Simulation summary

crystal, system, theory, remark, vacancy-mediated migration barrier into an adjacent Hf vacancy [eV]
Rh on Hf's site in amorphous Hf41Si11N48, mean over sites, RPBE on r2SCAN geometries, not checked against measurements; a learned potential made the glass; some hops don't start from their lowest state; sites were chosen for an easy hop of the host's atom, 0.82